Simulation summary

We ran r²SCAN on Ti3N2H (P-3m1, trigonal) and found that its intraband plasma energy at the r2SCAN level is 3.54 eV, its ρ(300 K) for 8 nm × 8 nm wire from r2SCAN is 63.7 μΩ-cm, its electrical resistivity due to phonon scattering at 77 K, calculated with Ziman's formula and the r2SCAN functional is 4.99 μΩ-cm, its phonon-limited temperature coefficient of resistivity α (r2SCAN, 300 K) is 0.451 % per K, its r2SCAN Drude scattering time τ at 300 K is 5.4 fs and its ρ_max/ρ_min over crystal directions is 1.60.
When beta1-PdZn is calculated with r²SCAN, the intraband plasma energy at the r2SCAN level is 7.43 eV, the ρ(300 K) for 8 nm × 8 nm wire from r2SCAN is 12.1 μΩ-cm, the electrical resistivity due to phonon scattering at 77 K, calculated with Ziman's formula and the r2SCAN functional is 0.71 μΩ-cm, the phonon-limited temperature coefficient of resistivity α (r2SCAN, 300 K) is 0.35 % per K, the Drude transport lifetime τ_tr at T = 300 K is 22.8 fs and the resistivity anisotropy ρ_max/ρ_min (r2SCAN) is 1.85.
We ran r²SCAN on LaI2 (lanthanum diiodide) (I4/mmm, tetragonal) and found that its intraband plasma energy at the r2SCAN level is 2.35 eV, its ρ(300 K) for 8 nm × 8 nm wire from r2SCAN is 59.5 μΩ-cm, its electrical resistivity due to phonon scattering at 77 K, calculated with Ziman's formula and the r2SCAN functional is 13.95 μΩ-cm, its phonon-limited temperature coefficient of resistivity α (r2SCAN, 300 K) is 0.34 % per K, its r2SCAN Drude scattering time τ at 300 K is 13.4 fs and its resistivity anisotropy ρ_max/ρ_min (r2SCAN) is 24.33.
We ran r²SCAN on antiperovskite Ni3InN and found that its intraband plasma energy at the r2SCAN level is 3.03 eV, its ρ(300 K) for 8 nm × 8 nm wire from r2SCAN is 44.0 μΩ-cm, its electrical resistivity due to phonon scattering at 77 K, calculated with Ziman's formula and the r2SCAN functional is 3.86 μΩ-cm, its phonon-limited temperature coefficient of resistivity α (r2SCAN, 300 K) is 0.37 % per K, its r2SCAN Drude scattering time τ at 300 K is 21.0 fs and its resistivity anisotropy ρ_max/ρ_min (r2SCAN) is 1.